orthorhombic Sn2Ni2VY (Pmn2_1) by r2SCAN shifted to the HSE06 gap -> long-wavelength refractive index 4.97, optical dielectric constant 24.7, optical constant n at 589 nm 3.87, long-wavelength birefringence 0.041, double refraction for 589 nm light 0.143, energy at which direct absorption first reaches 1 per micrometre 0.91 eV
tetragonal Pd3VTi4 (P4/mmm) by DFT (r2SCAN) -> E_f -0.4 eV/atom
orthorhombic Sr2BaGe (Cmcm) by DFT (r2SCAN) -> average volume per atom 43 Å3/atom
Te2S3Cl (P-1) by r2SCAN+rVV10 -> per-atom electron population of the occupied Te(5s) states 1.9, band center ε_5s − E_VBM of occupied Te states -11.30 eV, per-atom electron population of the occupied Te(5p) states 3.3, per-atom electron population of the occupied S(3p) states 4.4, band center ε_3p − E_VBM of occupied S states -3.20 eV, per-atom electron population of the occupied Cl(3p) states 5.5
tetragonal Ir9RuMn2 (P4/mmm) by DFT (r2SCAN) -> total magnetic moment per atom 0.0 μB/atom
tetragonal SnZn2BaGe (I4mm) by DFT (r2SCAN) -> Re ε_r at 633 nm wavelength 3.8, ε″(633 nm) 24
YMg2GeN (P4/mmm) by DFT (r2SCAN) -> electric field gradient V_zz at Ge 7.18 ×10²¹ V/m², Ge-site field-gradient asymmetry parameter 0.00, magnitude of e²qQ/h at the Ge site 34.0 MHz, highest pure quadrupole resonance frequency of germanium 5.67 MHz, electric field gradient V_zz at N -3.57 ×10²¹ V/m², N-site field-gradient asymmetry parameter 0.00
monoclinic Au4Cu2Ca3 (C2/m) by DFT (r2SCAN) -> E_f -0.6 eV/atom
rhombohedral Sn4Pd2Rh (R-3m) by DFT (r2SCAN) -> per-atom electron population of the occupied Sn(5p) states 2.4, mean energy of the filled tin 5p states measured from the Fermi level -3.37 eV
trigonal YLa2O3 (P-3m1) by DFT (r2SCAN) -> imaginary part of the interband dielectric function at 0.5 eV 64, imaginary part of the interband dielectric function at 0.75 eV 51, imaginary part of the interband dielectric function at 1 eV 23, imaginary part of the interband dielectric function at 1.25 eV 14, imaginary part of the interband dielectric function at 1.5 eV 8.7, imaginary part of the interband dielectric function at 2 eV 4.4
Na6(AsF6)F6 (P-1) by r2SCAN shifted to the HSE06 gap -> long-wavelength refractive index 1.45, optical dielectric constant 2.10, optical constant n at 589 nm 1.60, long-wavelength birefringence 0.313, double refraction for 589 nm light 0.660, energy at which direct absorption first reaches 1 per micrometre 2.46 eV
Sc4GaC2S (P-6m2) by DFT (r2SCAN) -> wavelength of the dip in R(λ) 400 nm, dip reflectance 29 %